Crystal & Functional & Remark & Thermochemical threshold energy at 0 K [eV] \\
\hline
the gas-phase dissociative electron attachment e⁻ + TaCl3(OEt) → TaCl2(OEt)⁻ + Cl & r²SCAN-D4//ωB97X-D3(BJ) & not checked against measurements & 3.74 \\
gas-phase dissociative ionization e⁻ + Si(OMe)3(OiPr) → Si(OMe)2(OiPr)⁺ + OCH3 + 2 e⁻ & PBE0-D3(BJ)//ωB97X-D3(BJ) & not checked against measurements & 11.01 \\
the gas-phase dissociative ionization e⁻ + As(SH)3 → As(SH)2⁺ + SH + 2 e⁻ & PBE0-D3(BJ)//ωB97X-D3(BJ) & not checked against measurements & 9.88 \\
gas-phase ion-pair dissociation e⁻ + SiF$_2$Br → SiFBr⁺ + F⁻ + e⁻ & B2GP-PLYP-D3(BJ)//ωB97X-D3(BJ) & not checked against measurements & 11.01 \\